Simulation summary

crystal & space group & case & functional & calculated band gap [eV] & experiment \\
\hline
trimanganese silicide & Pm-3n & magnetic ordering: ferromagnetic & LDA & 0.00 & Mn3Si (Fm-3m): band gap 0 eV (metallic, no gap) \\